formula  symmetry  system  experimental value  method  remark  result
TiVO₄  Cmmm  gap: HSE06, wavelength: 248, period: 100, width: 30, height: 225  -  r2SCAN+U with the gap of HSE06, with independent particles  -  refractive index n of the film at 248 nm 2.85; film k at 248 nm 1.45
MgOsO₄  Cmmm  -  -  r2SCAN meta-GGA  -  calculated band gap Eg 0.45 eV
CsBi3Se5  Pnma  (100) surface  -  r2SCAN+rVV10  -  surface energy γ 0.29 J m⁻²
Ba₃In₂O₅Te  P4/mmm  -  -  a fit to the RPA's screening (on r2SCAN's bands)  -  range-separation parameter of the model dielectric function 1.30 Å⁻¹
Sc₂CoGeSi  C2/m  -  -  r2SCAN meta-GGA  the magnetic order is undecided  total magnetic moment per atom 0.00 μB/atom
calcite-type MgCO₃  -  -  density 2.96 g/cm³ (magnesite, specific gravity)  r2SCAN+U  -  crystallographic density Dx 3.02 g/cm3; energy above the lowest-energy combination of other phases -150 meV per atom
MoSi2O6  C2/c  -  -  r2SCAN+U  -  crystallographic density Dx 3.73 g/cm3; energy above the lowest-energy combination of other phases 85 meV per atom
Fe4Ni3  I4/mmm  -  -  r2SCAN, from the optical spectrum  -  intraband plasma frequency 6.86 eV